Calculated properties

DFT-PBEsol gives TiNiSi (10$\bar{1}$0) (P$\bar{6}$2m, #189) (film 5.2 angstroms in thickness) a calculated E$_{g}$ of 0.00 eV.
r2SCAN+rVV10 gives VW$_{8}$ (100) (I4/mmm, #139) (film 9.4 angstroms in thickness) a calculated E$_{g}$ of 0.00 eV.